When [Zn(C₆H₄O₂)(OH)(H₂O)]⁻(aq) (distorted tetrahedral, singlet, ligand bound by 2 phenolic O; ligand, in any protonation state: catecholate) is calculated with B3LYP-D4/C-PCM with no outer waters, the bond length from Zn to the ligand's phenolic O is 1.982 Å, the bond length from Zn to hydroxide is 1.901 Å and the bond length from Zn to water is 2.148 Å.
When the aqueous species Zn(C₆H₅O₂)(H₂O)₄⁺ (octahedral, singlet, ligand bound by 1 phenolic O and 1 phenolic OH, protonated at coordinated phenolic O; ligand, in any protonation state: catecholate) is calculated with B3LYP-D4/C-PCM with no outer waters, the bond length from Zn to the ligand's phenolic O is 1.984 Å, the bond length from Zn to the ligand's phenolic OH is 2.207 Å, the shortest bond length from Zn to water is 2.110 Å and the longest bond length from Zn to water is 2.178 Å.